## monoclinic Ba₂CuSi₂O₇, neutral Arᵢ, 24-atom supercell, referenced to the pure elements
optPBE-vdW results
remark: doubtful: it includes the strain energy of another functional's geometry
defect formation enthalpy ΔHf: 2.22 eV